Calculated properties

MoReS4, 2D form by DFT-PBEsol -> formation enthalpy -0.67 eV/atom
PdTe2, sheet, +2% biaxial strain in its plane by DFT-PBEsol -> computed lowest direct bandgap 1.246 eV
tetragonal Ag2AlGaS4 (space group I-4, #82) by DFT-PBE -> bulk modulus B 62 GPa
trigonal Zn2Sc2S5 (space group P-3m1, #164) by PET-OMat-S+D3(BJ) (machine-learned potential) -> formation enthalpy -1.37 eV/atom
trigonal Sr3MgNb2O9 (space group P-3m1, #164), -0.5% [11-20] uniaxial strain by DFT-PBE -> mean atomic volume 13.1 Å³ per atom
tetragonal CdSn3O4 (space group P4mm, #99) by DFT-HSE06 -> computed lowest direct bandgap 1.865 eV
monoclinic CdMnPI (space group Cm, #8) by DFT-PBEsol -> formation enthalpy -0.08 eV/atom
Hf2ZrS6, 2D form, ε_biax = +1.5% in plane by HSEsol -> computed VBM–CBM gap 2.08 eV
NaGdGa6 (space group P4/mmm), -4.5% biaxial strain in the (110) plane by DFT-PBE -> mean atomic volume 18.8 Å³ per atom
tetragonal ScAlN2 (space group P4/mmm, #123), -2% [100] uniaxial strain by PET-OMat-S (machine-learned potential) -> strain-induced change in total energy 5.649 meV atom⁻¹, uniaxial stress (tension positive) -8.973 GPa
rhombohedral InGaO3 (space group R3c, #161) by DFT-PBEsol -> lattice constant a 5.267 Å, cell parameter along the c axis 13.81 Å, density 6.982 g cm⁻³, mean nearest-neighbour distance 1.980 Å, distance from indium to the closest atom in its first coordination shell 2.117 Å, longest In–X distance (X = first-shell neighbor) 2.252 Å
EuGe2-type CaSi2 (space group P-3m1, #164), biaxially strained by -2.25% in the (11-20) plane by DFT (LDA) -> density of electronic states g(E) within roughly 0.2 eV on either side of the Fermi level 0.222 states/eV per atom, average Fermi velocity 6.384 10⁵ m/s, mean in-plane stress σ_∥ (positive = tensile) -2.615 GPa